First-principles data

crystal  symmetry  theory  volume [Å³/atom]
V6CrGe  R-3  GGA-PBEsol  12.9